Computed values

r²SCAN run on BaGeTeO6 (space group P312) (remark: without LO-TO splitting) finished: maximum zone-center phonon frequency (no LO-TO splitting) = 712 cm-1
r2SCAN+rVV10 run on GaHgBSe4 (space group Pc) finished: lowest optical phonon frequency at Γ = 39 cm-1, highest zone-centre vibrational frequency including the LO shift = 601 cm-1
r²SCAN run on SrCa2In2Ge (space group Cmcm) finished: net magnetic moment μ = 0.00 μB per atom
rev-vdW-DF2 run on ZnLi2F4 (space group C2/m) finished: net magnetic moment μ = 0.00 μB per atom
r²SCAN run on Al4Sr4Si4H3 (space group P3m1) finished: atomic volume = 20.3 Å³/atom
r²SCAN run on RuCeC2 (space group Amm2) finished: density = 7.84 g/cc, energy of cohesion = 6.64 eV atom⁻¹, DOS at the Fermi level = 0.362 per eV per atom
r2SCAN+rVV10 run on Sn2Cs2O3 (space group I4/mmm) finished: m_h* along the heaviest direction = 0.56 mₑ, VB1–VB2 splitting at the VBM = 0.57 eV, minimum interband spacing to the next-higher band over near-edge electron states = 0.00 eV, smallest energy separation to the next band among states near the valence band maximum = 0.46 eV, magnitude of the exchange splitting of the conduction band edge = 0.00 eV, absolute VBM offset between spin channels = 0.00 eV
r2SCAN+rVV10 run on CsBiSnSe3 (space group P3m1) finished: net magnetic moment μ = 0.00 μB per atom
Boltzmann equation in PET-MAD, on a structure that the potential relaxed and DFT didn't run on CuGaO2 (copper gallium oxide) (space group R-3m), temperature: 300, grain: 20 finished: MLIP-BTE fraction of phonon thermal conductivity arising from intermode tunneling at room temperature = 1 %, MLIP-BTE ratio of four-phonon to total scattering for heat-conducting modes at room temperature = 17 %, phonon mean free path at which the normalized cumulative κ_L reaches 0.5 (BTE with an MLFF, T = 300 K) = 90.5 nm, mean LTC in 20 nm grains at room temperature from Boltzmann transport calculations using a machine-learned force field = 7.49 W/(m·K)
r²SCAN run on Bi4Th3 (space group I-43d) finished: density = 11.28 g/cc, formation energy ΔE_cp relative to the most competing phases = -90 meV/atom, energy of cohesion = 4.65 eV atom⁻¹
r²SCAN run on Ba3Ge2C6H3 (space group P-6m2) finished: density = 4.60 g/cc, formation energy ΔE_cp relative to the most competing phases = 9 meV/atom, energy of cohesion = 5.12 eV atom⁻¹, DOS at the Fermi level = 0.12 per eV per atom
r²SCAN run on Cd2Pd5Ti (space group I4/mmm) finished: net magnetic moment μ = 0.00 μB per atom
r²SCAN run on SnTh3C (space group Cmcm) finished: net magnetic moment μ = 0.00 μB per atom
r2SCAN+rVV10 run on ZrCuLiS3 (space group Cmc21) finished: static dielectric constant = 44.2
r²SCAN run on GaSr (space group P63/mmc), non-spin-polarized finished: calculated energy gap = 0.00 eV
HSE06 run on BaLi2SiSe4 (space group I-42m) finished: calculated smallest direct band-gap energy E_g,dir = 2.81 eV [experiment: band gap 2.47 eV (tetragonal)]